DFT results

[r2SCAN] FeRh2V in P4/mmm: electron occupation of the 3d subshell per vanadium atom = 3.8, centre of gravity of the occupied V 3d states with respect to the Fermi energy = -2.21 eV, electron occupation of the 3d subshell per iron atom = 6.5, centre of gravity of the occupied Fe 3d states with respect to the Fermi energy = -3.24 eV, electron occupation of the 4d subshell per rhodium atom = 8.3, centre of gravity of the occupied Rh 4d states with respect to the Fermi energy = -2.93 eV
[r2SCAN+rVV10 shifted to the HSE06 gap] BiCuPdTe3 in P212121: real part of the refractive index for E ∥ a at 589 nm = 4.25, refractive index along the b axis at 589 nm = 4.04, nc(589 nm) = 3.98